{"formula": "Sc4C3", "sg": "I-43d", "case": "Sc vacancy", "xc": "r²SCAN with HSE06 band edges", "zero phonon line (hole capture at charge +2) [eV]": 0.68, "relaxation energy (hole capture at charge +2) [eV]": 0.18, "emission peak if radiative (hole capture at charge +2) [eV]": 0.50, "emission width at 300 K (hole capture at charge +2) [eV]": 0.23}
{"formula": "rock-salt CaS", "sg": "Fm-3m", "case": "Mg on Ca's site, in the growth that favours it most", "xc": "r²SCAN with HSE06 band edges", "formation energy with Fermi level in mid gap [eV]": 0.34}
{"formula": "Zr₅Te₆(11-20) slab", "sg": "P-3m1, No. 164", "case": "Zr-terminated, with 2 Zr beneath and, on the other side, Zr₃Te₆-terminated, with Zr beneath", "xc": "r²SCAN+rVV10", "mean surface energy [J/m²]": 1.01, "mean tensile surface stress averaged over directions [N/m]": 0.4}
{"formula": "zinc-blende GeSi", "sg": "F-43m, No. 216", "case": "Pd at an interstitial site, at the allowed chemical potentials that minimize its formation energy", "xc": "r²SCAN with HSE06 band edges", "remark": "further charges may be stable", "formation energy with Fermi level in mid gap [eV]": 1.98}
{"formula": "PbUO₄", "sg": "Pbcm, No. 57", "case": "O vacancy defect, Wyckoff 8e, x = 0.3, y = 0.09, z = 0.58", "xc": "r²SCAN with HSE06 band edges", "remark": "further charges may be stable", "unpaired electrons (charge +2)": 0.00, "unpaired electrons (charge +1)": 1}
{"formula": "BaSrPd", "sg": "P3m1", "xc": "r²SCAN+rVV10", "calculated layer band gap [eV]": 0.00}
{"formula": "HgBeS₂(1 1 0) slab", "sg": "Pna2₁, No. 33", "case": "BeS-terminated, with BeS beneath, from the bulk band edges", "xc": "r²SCAN", "ionization energy [eV]": 6.32}
{"formula": "LaMg3Bi3", "sg": "R-3", "case": "interstitial La", "xc": "r²SCAN+rVV10 with HSE06 band edges", "unpaired electrons (charge +3)": 0.00, "unpaired electrons (charge +2)": 1, "unpaired electrons (charge +1)": 2, "unpaired electrons (charge 0)": 3}
{"formula": "Be₂SnGeAs₄", "sg": "I-4, No. 82", "case": "O substituting for As", "xc": "r²SCAN with HSE06 band edges", "unpaired electrons (charge +1)": 0.00, "unpaired electrons (charge 0)": 1, "unpaired electrons (charge -1)": 0.00, "unpaired electrons (charge -2)": 1}
{"formula": "RhSbS(1 1 0) slab", "sg": "P2₁3, No. 198", "case": "S-terminated, with Rh beneath", "xc": "r²SCAN", "filled surface states above valence top [eV]": 0.60, "empty surface states below conduction bottom [eV]": 0.35, "tensile surface stress averaged over directions [N/m]": 0.7}
{"formula": "Bi4V2O11", "sg": "Cm", "case": "Ce on Bi's site, site 4b at 0 0.16 0, in the growth that favours it most", "xc": "r²SCAN with HSE06 band edges", "remark": "The perfect crystal gains by a distortion that a defect or a carrier set off in another calculation, so it is probably unstable at 0 K, and these numbers are for the undistorted form", "formation energy with Fermi level at valence band top (charge +1) [eV]": -1.32, "formation energy with Fermi level at valence band top (charge 0) [eV]": 0.73, "formation energy with Fermi level at valence band top (charge -1) [eV]": 3.63}
{"formula": "LaCoC2", "sg": "Cc", "case": "neutral Co vacancy, Co-rich", "xc": "r²SCAN", "unrelaxed formation energy [eV]": 1.73, "change of net moment [μB]": 0.0}